Calculated properties

When the reaction [C2H3O2]* + Ru(EtCp)2 → EtCp* + [C2H3O2]Ru(EtCp)* (Ru(EtCp)2 = bis(ethylcyclopentadienyl)ruthenium) at a full inhibitor layer of acetic acid (bound by AcOH + OH* → C2H3O2* + H2O; 5.4 per nm²) on amorphous Al2O3 with 7.2×10¹⁴ OH/cm² (10 Pa gas pressure, 1.11 nm² cell) is calculated with transition-state theory on ωB97M-V//r2SCAN+rVV10 (remark: not checked against measurements; crowded by its periodic images; from a constrained structure, not a true saddle; one patch of a glass that a learned potential made; the final products' energy is unknown; the reference layer relaxed to a lower form; the slab has a lower form; with estimated vibrations), the log10(r_net / s⁻¹) per site at 150 °C, competing reactions neglected is -54.9, the log10(r_net / s⁻¹) per site at 250 °C, competing reactions neglected is -44.9 and the log10(r_net / s⁻¹) per site at 350 °C, competing reactions neglected is -38.1.
When the reaction Ge2H6(g) + H* → GeH3* + GeH4(g) (exchange with a surface group; the molecule's Ge atom gives one of its own H atoms to the leaving group, and takes the surface's) at a surface Ge atom on H-passivated Ge(001)-(2×1) (2.56 nm² simulation cell) is calculated with ωB97M-V//r2SCAN+rVV10 (remark: not checked against measurements), the pre-reaction adsorption energy, negative when bound is -0.51 eV, the reaction energy after desorption of the gaseous product, relative to the separated reactants is -0.30 eV, the reaction energy from separated reactants to adsorbed products, before desorption is -0.59 eV and the energy required to desorb the gaseous product is 0.29 eV.
We ran r2SCAN on an O atom (bonded to 2 Ga and 1 Zn; 3.98 Å from the defect) at interstitial H (charge -1; as H on metal; nearest metals Ga at 1.6 Å, Zn at 2.4 Å, Ga at 3.3 Å, Zn at 3.4 Å and Zn at 3.5 Å) in low-density a-InGaZnO4 (ρ = 4.75 g/cm³) (remark: such values missed their lab check; a learned potential made the glass; usually not the lowest form at this charge) and found that its ¹⁷O quadrupole coupling C_Q (eQV_zz/h) is 4.97 MHz and its electric-field-gradient (EFG) asymmetry η is 0.31.
We ran r2SCAN on F on O's site next to interstitial H in monoclinic HfO2 (P21/c) (charge -2, at a 4-fold site of O, C1 symmetry, atom: the defect's F, with 3 Hf, 1 H and 5 O as neighbours) and found that its Einstein wavenumber ν̃_E in the stiffest direction with the remaining atoms held fixed is 487 cm-1, its Einstein-oscillator wavenumber ν̃_E for one atom vibrating along its second-stiffest axis in an otherwise rigid lattice is 351 cm-1 and its Einstein wavenumber along the softest principal axis (all other atoms fixed) is 270 cm-1.
We ran transition-state theory on r2SCAN+rVV10 on the reaction O-H* + Hf(NMe2)4 → O-Hf(NMe2)3* + HNMe2 (Hf(NMe2)4 = tetrakis(dimethylamido)hafnium) on amorphous TiO2 with 4.1 OH per nm² (1.46 nm² cell, gas at 10 Pa) (remark: this method missed its lab check on sticking probabilities; one patch of a glass that a learned potential made) and found that its log10(r_net / s⁻¹) per site at 150 °C, competing reactions neglected is 4.1, its log10(r_net / s⁻¹) per site at 250 °C, competing reactions neglected is 4.1, its log10(r_net / s⁻¹) per site at 350 °C, competing reactions neglected is 4.0 and its log10(r_net / s⁻¹) per site at 450 °C, competing reactions neglected is 4.0.
We ran ωB97M(2)//PBE0-D3(BJ) on the gas-phase reaction GaMe2(nPr) → GaMe2 + nPr (remark: not checked against measurements) and found that its DH_298 (bond dissociation enthalpy) is 305.8 kJ/mol.
We ran r2SCAN+rVV10 on the reaction Si-O + H2 → Si-H + H-O of one molecule with one Si-O bond in amorphous carbon-doped silicon oxide (SiCOH) with a methyl/Si molar ratio of unity (represented by Si22C22O33H66) (in the cleavage product of one 1.63 Å bond selected for a low saddle-point energy, between the attacked Si (bonded to 3 O, 1 C) and the leaving O (bonded to 2 Si, bond angle 132°)) (remark: the glass is a bond-switching model) and found that its atoms-in-molecules (AIM) charge on the Si undergoing attack is 3.01 e, its Bader charge of the leaving oxygen is -1.47 e, its net atomic charge of the molecule's attacking H from Bader analysis is -0.66 e and its q_Bader(transferred H) is 0.65 e.
We ran optB88-vdW//rev-vdW-DF2 on the reaction Al(CH3)3* → Al(CH3)2* + CH3* on Al/Ni-terminated NiAl(110) precovered with 1.2 iPr-amd per nm² (1.64 nm² cell, iPr-amd: N,N'-diisopropylacetamidinate) (remark: the same calculation in rev-vdW-DF2 missed its lab check on clean surfaces' barriers; the saddle has no imaginary mode on a rigid slab; the clean surface's cell may differ in width) and found that its ΔΔE_TS (covered − clean, each vs. gas phase) is 0.43 eV.
When the reactant complex of the gas-phase ligand exchange ZrF4 + AlH(CH3)2 → ZrHF3 + Al(CH3)2F (singlet) is calculated with ωB97X-D3(BJ), the entropy relative to the separated reactants at 298 K and 1 bar is -167.9 J/(mol K), the length of the extra zirconium-carbon bond connecting the two reaction partners is 2.39 angstrom, the Zr-C MBO (additional reactant–reactant bond) is 0.55 and the overall charge on the first reactant's atoms by Hirshfeld (stockholder) partitioning is -0.07 e.
We ran r2SCAN with semicore states on an In atom (bonded to 5 O at 2.06 to 2.16 Å) in amorphous multicomponent oxide with In, Ga and Zn cations in a mole ratio of 1:2:1 (pristine structure from quench run 2) (remark: such values missed their lab check, which had only other elements; a learned potential made the glass) and found that its quadrupole coupling constant C_Q of ¹¹⁵In is 172 MHz.
We ran scalar-relativistic ωB97M-V on an isolated neutral Kr–La atom pair (head-on approach along the lowest potential curve found, at the stated c.m. energy) (remark: not checked against measurements) and found that its distance of closest approach at 1 eV is 2.579 angstrom, its distance of closest approach at 3 eV is 2.288 angstrom, its distance of closest approach at 10 eV is 1.939 angstrom, its distance of closest approach at 30 eV is 1.614 angstrom, its distance of closest approach at 100 eV is 1.263 angstrom and its distance of closest approach at 300 eV is 0.959 angstrom.
When Mo(NMe2)4 adsorbed on α-cristobalite SiO2(101) with 4.9 single silanols per nm² (adsorbed without dissociation, 0.61/nm²) is calculated with r2SCAN+rVV10, the d_min(H···N) for O-H···N hydrogen bonds donated by the surface is 1.62 angstrom, the largest change in Mo-N bond length on adsorption is 0.052 angstrom and the largest change in C-N bond length on adsorption is 0.017 angstrom.